{"compound": "Be2GeSiN4", "space_group": "I-4, No. 82", "method": "DFT-r2SCAN", "m* of holes parallel to the (001) plane [m_e]": 0.87, "hole effective mass along the c axis [m_e]": 1.1}
{"compound": "TlZn3GaO6", "space_group": "R3m", "method": "DFT-r2SCAN", "m* of holes parallel to the (001) plane [m_e]": 1.8}
{"compound": "mullite-type PrMn2O5", "method": "r2SCAN+U", "hole effective mass along the c axis [m_e]": 4.9, "a-axis hole effective mass [m_e]": 5.2}
{"compound": "BiCrI6", "space_group": "C2, No. 5", "method": "r2SCAN+U+rVV10", "mh at 3° to the (100) plane normal [m_e]": 1.1, "hole effective mass at 3° from the c axis [m_e]": 2.0, "hole eff. mass (b direction) [m_e]": 2.2}
{"compound": "Tb3YS6", "space_group": "R-3, No. 148", "method": "r2SCAN+rVV10", "m* of holes parallel to the (001) plane [m_e]": 1.0, "hole effective mass along the c axis [m_e]": 2.0}
{"compound": "Bi4TeS5", "space_group": "C2/m, No. 12", "method": "r2SCAN+rVV10", "a-axis hole effective mass [m_e]": 0.18, "hole eff. mass (b direction) [m_e]": 1.7, "hole effective mass mh* normal to the (001) plane [m_e]": 3.0}
{"compound": "C5H4O2", "space_group": "Pna21, No. 33", "method": "r2SCAN+rVV10", "hole eff. mass (b direction) [m_e]": 15, "hole effective mass along the c axis [m_e]": 27}
{"compound": "C2H10Br2N4OS2", "space_group": "P2/c", "method": "r2SCAN+rVV10", "hole effective mass at 4° from [10−1] [m_e]": 3.0, "hole eff. mass (b direction) [m_e]": 6.8, "hole effective mass at 24° from [101] [m_e]": 8.7}
{"compound": "Zn2Sn2SbP3", "space_group": "C2", "method": "r2SCAN+rVV10", "valence-band hole effective mass at an angle of 19° to a [m_e]": 0.14, "hole eff. mass (b direction) [m_e]": 0.39, "hole effective mass at 19° from the c* axis [m_e]": 1.6}
{"compound": "RbMg2Cd2Sb3", "space_group": "P-4m2, No. 115", "method": "r2SCAN+rVV10", "m* of holes parallel to the (001) plane [m_e]": 1.1, "hole effective mass along the c axis [m_e]": 0.34}
{"compound": "NaCeSe4", "space_group": "P4/nbm, No. 125", "method": "r2SCAN+rVV10", "m* of holes parallel to the (001) plane [m_e]": 2.6}
{"compound": "Li2CeN2", "space_group": "P-3m1, No. 164", "method": "DFT-r2SCAN", "m* of holes parallel to the (001) plane [m_e]": 1.1, "hole effective mass along the c axis [m_e]": 1.1}
{"compound": "C6H6BClO2", "space_group": "P21/c", "method": "r2SCAN+rVV10", "hole effective mass at 11° from the c* axis [m_e]": 10, "hole eff. mass (b direction) [m_e]": 14, "valence-band hole effective mass at an angle of 11° to a [m_e]": 16}
{"compound": "Al2SnS4", "space_group": "Cccm", "method": "DFT-r2SCAN", "hole eff. mass (b direction) [m_e]": 0.37, "hole effective mass along the c axis [m_e]": 0.44, "a-axis hole effective mass [m_e]": 1.2}
{"compound": "BaLa2Se4", "space_group": "I-42d, No. 122", "method": "r2SCAN+rVV10", "m* of holes parallel to the (001) plane [m_e]": 0.74, "hole effective mass along the c axis [m_e]": 5.4}
{"compound": "ThBrF3", "space_group": "Pnma", "method": "DFT-r2SCAN", "a-axis hole effective mass [m_e]": 1.0, "hole eff. mass (b direction) [m_e]": 3.1}
{"compound": "γ-CsPbI3", "method": "r2SCAN+rVV10", "hole eff. mass (b direction) [m_e]": 0.25, "hole effective mass along the c axis [m_e]": 0.33, "a-axis hole effective mass [m_e]": 0.40}
{"compound": "Ca5Mo2N7", "space_group": "P-1", "method": "DFT-r2SCAN", "valence-band hole effective mass at an angle of 4° to a [m_e]": 2.6, "hole effective mass at 2° from the b axis [m_e]": 6.2, "hole effective mass at 4° from the c* axis [m_e]": 22}
{"compound": "Hg7InS6Cl5", "space_group": "P-1, No. 2", "method": "r2SCAN+rVV10", "valence-band hole effective mass at an angle of 5° to a [m_e]": 1.2, "hole effective mass at 17° from [1−11] [m_e]": 13, "hole effective mass at 14° from [011] [m_e]": 18}
{"compound": "BaZr(AsO4)2", "space_group": "C2/m, No. 12", "method": "DFT-r2SCAN", "hole eff. mass (b direction) [m_e]": 2.2, "hole effective mass at 19° from [10−1] [m_e]": 3.7, "hole effective mass at 14° from [101] [m_e]": 42}
{"compound": "KBiIn2Cl6", "space_group": "R3, No. 146", "method": "r2SCAN+rVV10", "m* of holes parallel to the (001) plane [m_e]": 4.3, "hole effective mass along the c axis [m_e]": 2.9}
{"compound": "Li7SbO6", "space_group": "P1, No. 1", "method": "DFT-r2SCAN", "hole effective mass at 22° from the b axis [m_e]": 5.3, "hole effective mass at 14° from [1−11] [m_e]": 10, "hole effective mass at 21° from [1−1−1] [m_e]": 13}
{"compound": "wurtzite LiBr", "method": "DFT-r2SCAN", "m* of holes parallel to the (001) plane [m_e]": 3.5, "hole effective mass along the c axis [m_e]": 1.1}
{"compound": "Na5Eu4Si4O16F", "space_group": "I-4", "method": "DFT-r2SCAN", "m* of holes parallel to the (001) plane [m_e]": 39, "hole effective mass along the c axis [m_e]": 15}
{"compound": "Ag2PbCdCl6", "space_group": "R-3, No. 148", "method": "r2SCAN+rVV10", "m* of holes parallel to the (001) plane [m_e]": 3.8, "hole effective mass along the c axis [m_e]": 6.6}
{"compound": "Cs2NdGdS4", "space_group": "P-3m1, No. 164", "method": "r2SCAN+rVV10", "m* of holes parallel to the (001) plane [m_e]": 1.2, "hole effective mass along the c axis [m_e]": 8.0}
{"compound": "Na10Co4O9", "space_group": "P-1, No. 2", "method": "r2SCAN+U", "hole effective mass at 2° from the b axis [m_e]": 48}
{"compound": "GdCu2ScO4", "space_group": "P-3m1", "method": "DFT-r2SCAN", "m* of holes parallel to the (001) plane [m_e]": 2.4, "hole effective mass along the c axis [m_e]": 18}
{"compound": "Ac2SiI2", "space_group": "R-3m", "method": "r2SCAN+rVV10", "m* of holes parallel to the (001) plane [m_e]": 0.61, "hole effective mass along the c axis [m_e]": 21}
{"compound": "Rb2NbO2F3", "space_group": "Pnma", "method": "DFT-r2SCAN", "hole eff. mass (b direction) [m_e]": 2.8}
{"compound": "C10H16O2", "space_group": "Cc, No. 9", "method": "r2SCAN+rVV10", "hole eff. mass (b direction) [m_e]": 9.2, "mh at 3° to the (100) plane normal [m_e]": 11, "hole effective mass at 3° from the c axis [m_e]": 38}
{"compound": "SrB2TeO6", "space_group": "R-3, No. 148", "method": "DFT-r2SCAN", "m* of holes parallel to the (001) plane [m_e]": 4.6, "hole effective mass along the c axis [m_e]": 3.3}